DFT results

| Formula | Symmetry | Case | Theory | Remark | ρph(300 K) in the ab plane [μΩ-cm] | Phonon contribution to the c-axis resistivity at 300 K [μΩ-cm] | Electron-phonon coupling constant λ | Electron MFP at 300 K [nm] |
|---|---|---|---|---|---|---|---|---|
| Zr2AlC MAX phase | P63/mmc, hexagonal | - | r2SCAN meta-GGA | - | 16.84 | 76.84 | 0.296 | 8.692 |
| PtPd | P-6m2, hexagonal | - | DFT (PBEsol) | - | 14.77 | 29.90 | 0.634 | 3.561 |
| TiAuZn4 | P6/mmm, hexagonal | at the lattice parameters of ZrAuZn4 | DFT (PBEsol) | - | 34.01 | 20.86 | 0.479 | 4.560 |
| IrPd | R-3m, rhombohedral | - | r2SCAN meta-GGA | - | 10.75 | 8.233 | 0.495 | 5.262 |
| CdAgCu | I4mm | - | r2SCAN meta-GGA | - | 4.269 | 5.431 | 0.305 | 18.92 |
| PtPd5As | P4/mmm, tetragonal | - | r2SCAN meta-GGA | - | 10.02 | 16.86 | 0.225 | 10.91 |
| Sc2O | P63mc | - | DFT (PBEsol) | - | 87.35 | 110.0 | 0.750 | 1.789 |
| Zr6AlC | R-3, rhombohedral | - | DFT (PBEsol) | doubtful | 127.8 | 120.0 | 0.782 | 1.496 |